First-principles data

formula  symmetry  system  theory  remark  result
WMoRu4Cu2  Amm2, No. 38  -  r2SCAN  -  resistivity at 300 K 47 μΩ cm
Mg4Bi2O  I4/mmm, No. 139  -  MACE-MPA-0 (machine-learned potential)  -  elastic constant C44 21.99 GPa; Poisson's ratio (Hill average) 0.234; longitudinal speed of sound in a polycrystal 3.549 km/s; transverse speed of sound in a polycrystal 2.091 km/s; elastic Debye temperature 252.9 K
HgGeF6  R-3m, No. 166  fixed HgHfF6 cell  r2SCAN  doubtful: it relaxed to a cell whose proportions differ from the given one's by over 8%; without LO-TO splitting  highest zone-center phonon 690 cm-1
BeHg3S4  P-43m, No. 215  -  HISS+SOC  -  calculated band gap 1.9 eV
BaPdInZn2  I4mm, No. 107  -  r2SCAN  -  resistivity times mean free path, ρλ (along c) 21.18 10⁻¹⁶ Ω m²
Cu2Co2PtMn  P4/mmm, No. 123  -  LDA  -  magnetic moment 1.1 μB/atom
HfCoZnIn  Imm2, No. 44  -  PBEsol  -  volume 16 Å³/atom
cobalt monosilicide (CoSi)  Pnma, No. 62  ε_biax = +2.4% in the (001) plane, all other strains zero  r2SCAN  -  lowest optical phonon at the zone centre (negative if imaginary) 151.8 cm⁻¹